Computed values

Within HISS, interstitial Hf in monoclinic HfO2 (P21/c) (net spin 0 μB at charge +4 and 1 μB at charge +3) (remark: an unsure charge correction) is found to have a mass-weighted atomic displacement between the relaxed +4 and +3 charge states of 1.91 amu^½ Å and a largest atom displacement on changing charge state, +4/+3 of 0.09 Å.
A platinum interstitial defect (Pt_i) in beta-silicon nitride (P63/m) (net magnetization 0 μB (q = 0), 1 μB (q = -1)) was studied in HSE06 hybrid DFT (remark: one charge is never the lowest (negative U)), where its mass-weighted atomic displacement between the relaxed 0 and -1 charge states equals 1.76 amu^½ Å and its largest atom displacement on changing charge state, 0/-1 equals 0.18 Å.